DFT results

gas-phase reaction CoCl2(PH3) → CoCl2 + PH3 by ωB97M(2)//PBE0-D3(BJ) (remark: this method missed its lab check) → bond dissociation enthalpy at 298 K 63.2 kJ/mol
(101) surface of α-cristobalite SiO2 with a single-silanol density of 4.9 nm⁻², C atom (in C6H14NSi; bonded to 2 H and 2 C; one of 2 alike) of the adsorbed product of the step O-H* + SiMe3(NC4H8) → O-SiMe2(NC4H8)* + CH4, surface coverage 0.61 nm⁻² by r²SCAN on r²SCAN+rVV10 geometries (remark: the product may have lower forms) → Bader charge of C (ground state) 0.05 e, Bader charge of C (with the core hole, counting its charge) -1.06 e, adsorbate's gain of Bader electrons with the core hole (which overstates the charge transfer) 0.06, range of the initial-state C 1s shifts over the like atoms (highest less lowest) 0.09 eV
reactant complex of the gas-phase abstraction Pt(MeCp)(CH3)3 + CH3 → Pt(MeCp)(CH2)(CH3)2 + CH4, doublet state by PBE0-D3(BJ)//ωB97X-D3(BJ) (remark: not checked against measurements) → enthalpy at 298 K relative to the separated reactants -4.2 kJ/mol
N(CH3)2* → CH3NCH2* + H* on Mo(110) by RPBE//rev-vdW-DF2 → activation barrier from the adsorbed reactant 0.76 eV
gallium-doped wurtzite Al0.67Sc0.33N (16.7% of cation sites), (0001) film, -3% biaxial strain, one Al24Sc16Ga8N48 SQS, single-domain by r²SCAN+rVV10 (remark: not checked against measurements) → elastic constant C11 332 GPa, elastic constant C12 170 GPa, elastic constant C13 139 GPa, elastic constant C33 300 GPa, elastic constant C44 74 GPa
gaseous SnI2 by PBE0-D3(BJ) → Sn-I distance (centre to ligand) 2.729 Å, intrinsic atomic orbital charge on the central Sn 0.46 e, Bader charge on the central Sn 0.91 e
amorphous oxide with a metal composition of In:Ga:Zn = 1:3:6, O atom (bonded to 1 In and 3 Zn; 3.40 Å from the defect) at an O vacancy (charge +2; the missing O was bonded to 2 Ga and 2 Zn; nearest metals Zn at 2.4 Å, Ga at 2.4 Å, Zn at 2.5 Å, Ga at 3.0 Å and Zn at 3.1 Å) by DFT-r2SCAN (remark: not checked against measurements; a learned potential made the glass; without the cell's charged background, about 0.2 eV higher per unit of positive charge; with the core hole its sign may differ) → initial-state O 1s binding-energy shift (relative to its element's mean in the defect-free film) -0.37 eV, initial-state O 1s binding-energy shift (relative to the same atom without the defect) -0.15 eV
cubic gold in Fm-3m, free-standing [111] nanowire (d = 0.56 nm), 10-atom repeat unit by PBEsol + non-self-consistent spin-orbit coupling on rescaled r²SCAN geometries (remark: partly reconstructed from the ideal cut) → density of states at the Fermi level 0.287 states/(eV atom)
transformation of SiF(NHSiH3)3 plus H2SO4 into SiH3(NH2) plus SiF(NHSiH3)2(OS(O)2(OH)) under aqueous conditions, 1 M in pure H2O, no dissociation, no explicit solvent waters by r²SCAN-D4/SMD//B3LYP-D4 (remark: checked against only a few measurements) → Gibbs energy of reaction at 25 °C -35.9 kJ/mol
hydroxylated monoclinic HfO2(-111) surface with terminal and bridging OH densities of 2.3 and 2.3 nm⁻², respectively, reaction O-H* + SiMe3(NC4H8) → O-SiMe3* + pyrrolidine (first ligand exchange), in-plane supercell area 1.31 nm² by r²SCAN+rVV10 → length of the new Si-O bond in the product 1.64 Å
single Mo adatom on fcc Co(100) by RPBE (remark: the same calculation in r2SCAN+rVV10 missed its lab check on metal adatoms) → adsorption energy from the free atom (negative if bound) -3.620 eV
gas-phase ion-pair formation e⁻ + MoO2(OEt) → MoO(OEt)⁺ + O⁻ + e⁻ by ωB97M-V//ωB97X-D3(BJ) (remark: not checked against measurements; unsure, as CCSD(T) disagrees) → thermochemical threshold energy at 0 K 12.24 eV
shorted capacitor of monoclinic (P21/c) ZrO2 (001) between Si-ended CoSi2(001) electrodes, 8 cation planes thick, clamped to the polar phase's lattice, twofold axis a along the polar phase's long axis, fluorite-type CoSi2 strained to fit the film, abrupt single-domain model by RPBE on r²SCAN+rVV10 geometries (remark: not checked against measurements) → out-of-plane electric field in the film (magnitude) 0.0 MV/cm
gas-phase reaction Ta(vinyl)F4 → TaHF4 + C2H2 by PBE0-D3(BJ) (remark: not checked against measurements) → reaction enthalpy at 298 K 212.5 kJ/mol, reaction entropy at 298 K and 1 bar 141 J/(mol K)
first intermediate in the aqueous cleavage of the Si-Si bond of Si(SiH3)(CH3)(OH)-SiH3 (a cluster model of silicon with carbon) by OH⁻, 3 further explicit waters, etchant at 1 mol/L, associative path; at this point: adduct by ωB97M-V/SMD//B3LYP-D4 → Si-Si Wiberg bond order (bond to the leaving group) 0.93, intrinsic atomic orbital charge on the central Si 0.94 e, intrinsic atomic orbital charge on the leaving Si 0.30 e
iPrOH adsorbed on bare C54-TiSi2(001), molecularly adsorbed at 0.64 per nm² by r²SCAN+rVV10 (remark: not checked against measurements; the thin slab distorts; the surface is metastable, as it has a lower form) → adsorption energy (negative if bound) -1.31 eV
Ga-Zn-O in the amorphous phase (Ga:Zn at. ratio 2:1), O atom (bonded to 1 Ga and 2 Zn at 1.83 to 1.93 Å), defect-free, melt-quenched sample 2 by r²SCAN with semicore states (remark: such values missed their lab check; a learned potential made the glass) → quadrupole coupling C_Q of ¹⁷O 5.79 MHz
monoclinic ZrO2, space group P21/c, pinned to the (111) surface mesh of the polar phase at +1% biaxial strain, own lowest-energy film orientation by r²SCAN+rVV10 (remark: not checked against measurements) → calculated band gap 4.5 eV
FSG (SiOF) with 7 at.% F (modeled as Si36F8O68), reaction Si-O + HF → Si-F + H-O of one molecule with one Si-O bond, at one 1.62 Å bond picked for a low transition state, with the attacked Si bonded to 1 F and 3 O, and the leaving O to 2 Si at an angle of 122° to the bond, in the product by r²SCAN+rVV10 (remark: the glass is a bond-switching model; the attacked bond doesn't fully break) → distance from the attacked Si to the leaving O 2.08 Å, distance from the attacked Si to the molecule's F 1.61 Å, distance from the molecule's F to the transferred H 2.27 Å, distance from the leaving O to the transferred H 0.97 Å
isolated neutral Hf–Pt diatomic system, lowest-lying state found, unrestricted orbitals by scalar-relativistic r²SCAN → expectation value of S² (0.45 Å apart) 2.01, expectation value of S² (0.5 Å apart) 0.00, expectation value of S² (0.6 Å apart) 2.07, expectation value of S² (0.7 Å apart) 6.00, expectation value of S² (0.8 Å apart) 2.26, expectation value of S² (0.9 Å apart) 2.06
isolated neutral Al–S diatomic system, lowest state found, classical two-body scattering using the repulsive portion of V(R), COM collision energy by scalar-relativistic PBE0 (remark: not checked against measurements) → momentum-transfer cross section (at 100 eV) 2.86 Å², momentum-transfer cross section (at 300 eV) 1.51 Å², momentum-transfer cross section (at 1000 eV) 0.696 Å², momentum-transfer cross section (at 3000 eV) 0.280 Å²
single Co atom on freestanding 1T-HfSe2 monolayer with one Se vacancy in the top Se layer by rev-vdW-DF2 on r²SCAN+rVV10 geometries (remark: not checked against measurements) → barrier to pass through the sheet from where it lands (from above) 0.43 eV, barrier to pass through the sheet from where it lands (from below) 1.54 eV
Mg-doped (10-11)[1-210] symmetric tilt grain boundary in hcp Ru, substitutional at Ru site, 7.6 solute atoms/nm² by r²SCAN + Landauer transport (remark: this method missed its lab check on pure metals' clean boundaries; may not be converged) → specific resistance added to the clean boundary's 0.768 fΩ m², specific resistance 1.05 fΩ m², mean electron reflection probability 63.1 %, Landauer conductance per area 0.5996 ×10¹⁵ S/m²
a-Si3N4 with an areal density of 4.3 per nm² for NH2 and 4.3 per nm² for NH, reaction N-H* + Ru(tmm)(CO)3 → N-Ru(CO)3(tmm·H)* (Ru(tmm)(CO)3 = tricarbonyl(trimethylenemethane)ruthenium), lateral cell area 1.16 nm², under 10 Pa of gas by transition-state theory on optB88-vdW//r²SCAN+rVV10 (remark: r2SCAN+rVV10 missed its lab check on sticking probabilities; its edge-sharing tetrahedra may be unusually reactive; one patch of a glass that a learned potential made; the adsorbed and transition states count from slightly different forms of the surface; the reference surface relaxed to a lower form; the saddle may be that of another motion; the slab has a lower form; with estimated vibrations) → Arrhenius activation energy of the reaction from the adsorbed state (250 °C) 0.88 eV, log10 of the rate constant of the reaction from the adsorbed state in s⁻¹ (250 °C) 4.2, log10 of the forward rate per site in s⁻¹, ignoring the reverse reaction (250 °C) -2.3